Computed values

Within MACE-MPA-0+D3(BJ) (machine-learned potential), GeBiTe₃ (P3̄1m, no. 162) is found to have a min. optical phonon freq. at Γ (imag. as negative) of 27.43 1/cm.
Within MACE-MPA-0 (machine-learned potential), As4Al2NSb5 (Pm) (remark: doubtful: it relaxed to a cell whose proportions differ from the given one's by over 8%) is found to have a min. optical phonon freq. at Γ (imag. as negative) of -299.8 1/cm.
Fr₄CuBr₃ (Cmmm, no. 65) was studied in PBEsol, where its min. optical phonon freq. at Γ (imag. as negative) equals 19.68 1/cm, its strong optical absorption onset E_onset at 10 μm⁻¹ equals 2.447 eV, its optical reflectivity at a wavelength of 589 nm equals 14.72 %, its refractive index at 589 nm equals 2.245, its k (589 nm) equals 0.000 and its refractive index at 193 nm equals 1.825.
Within MACE-MPA-0 (machine-learned potential), Ta₂TiCo₉ (R3m, no. 160) is found to have a min. optical phonon freq. at Γ (imag. as negative) of 77.02 1/cm.
Within PBEsol, cubic perovskite BaZrO₃ (-3% biaxial strain in the (110) plane, other dimensions held) is found to have a min. optical phonon freq. at Γ (imag. as negative) of 76.85 1/cm, a mean clamped-ion dielectric constant of 4.947 and a static refractive index n(0) averaged over directions of 2.224. Experimentally, unstrained BaZrO3 (Pm-3m) has an electronic permittivity of 4.
Within HSE06, FeCo₂Pb (Fm3̄m, no. 225) is found to have a min. optical phonon freq. at Γ (imag. as negative) of 123.9 1/cm.
InSbTe₂ (R3m, no. 160) was studied in rVV10, where its min. optical phonon freq. at Γ (imag. as negative) equals 44.43 1/cm.
Mn₂CoSi₃ (Cmmm, no. 65) was studied in PET-OMat-S (machine-learned potential) (remark: not the ground state), where its min. optical phonon freq. at Γ (imag. as negative) equals 130.6 1/cm.
CoAgAl (P3m1, no. 156) was studied in PET-OMat-S (machine-learned potential), where its min. optical phonon freq. at Γ (imag. as negative) equals 50.65 1/cm.
Within HSE06+D3, C4H12Br4CuN2 (C2/c) (at 12 GPa) is found to have a min. optical phonon freq. at Γ (imag. as negative) of 45.05 1/cm.
BaHSeBr (P6₃mc, no. 186) was studied in PBEsol, where its min. optical phonon freq. at Γ (imag. as negative) equals 34.49 1/cm.
W4Ru2CoCu (Amm2) was studied in PET-OMat-S (machine-learned potential), where its min. optical phonon freq. at Γ (imag. as negative) equals 69.50 1/cm.
CsMgIrCl₆ (P312, no. 149) was studied in PBEsol, where its min. optical phonon freq. at Γ (imag. as negative) equals 42.09 1/cm, its mean clamped-ion dielectric constant equals 3.050, its strong optical absorption onset E_onset at 10 μm⁻¹ equals 4.070 eV, its optical reflectivity at a wavelength of 589 nm equals 12.04 %, its refractive index at 589 nm equals 2.062 and its k (589 nm) equals 0.008.
Within MACE-MPA-0 (machine-learned potential), Ga2AlPAs2 (P3m1) is found to have a min. optical phonon freq. at Γ (imag. as negative) of 40.95 1/cm.
Within PBEsol, CoPtNiGa (P4/nmm, no. 129) is found to have a min. optical phonon freq. at Γ (imag. as negative) of 78.46 1/cm.
Within SevenNet-l3i5 (machine-learned potential), Ca4Nb2O9 (P63/m) is found to have a min. optical phonon freq. at Γ (imag. as negative) of -71.25 1/cm.